compound & symmetry & method & result \\
\hline
AgGa$_{12}$Zn$_3$ & C2/m & r2SCAN & ρλ product along the least favorable axis 10.6 ×10⁻¹⁶ Ω m² \\
B$_6$Ni$_{21}$Si$_2$ & Fm-3m & r2SCAN & second-order elastic constant C$_{11}$ 366 GPa; second-order elastic constant C$_{12}$ 192 GPa; second-order elastic constant C$_{44}$ 87.6 GPa \\
IrTe$_5$Y$_6$ & C2/m & r2SCAN+rVV10 & 4d-projected local density of states at the Fermi level per eV per yttrium atom 0.67; 5d-projected local density of states at the Fermi level per eV per iridium atom 0.060; 5s-projected local density of states at the Fermi level per eV per tellurium atom 0.004; 5p-projected local density of states at the Fermi level per eV per tellurium atom 0.075 \\
Cu$_5$Zn$_3$ & Cmmm & r2SCAN & nearest-neighbour Cu–Zn distance 2.53 angstrom; d$_{NN}$(Cu–Cu) 2.56 angstrom \\
C$_{10}$H$_{17}$N$_3$O$_6$ & P-1 & r2SCAN+rVV10 & average Bader volume per C atom 9.3 Å3; average Bader volume per H atom 5.5 Å3; average Bader volume per O atom 16.8 Å3; average Bader volume per N atom 7.1 Å3 \\
Ca$_2$OSc$_2$Sn$_2$ & I4/mmm & r2SCAN & average Bader volume per Ca atom 15.2 Å3; average Bader volume per Sc atom 11.7 Å3; average Bader volume per Sn atom 46.7 Å3; average Bader volume per O atom 14.2 Å3 \\
Ga$_3$Ge & Pm-3m & r2SCAN & reflectivity at 450 nm 90 %; reflectivity at 550 nm 92 %; reflectivity at 633 nm 92 %; reflectivity at 650 nm 92 % \\
Ca$_2$Li$_3$O$_6$Ru & C2/m & HSE06 & theoretical band gap 3.04 eV \\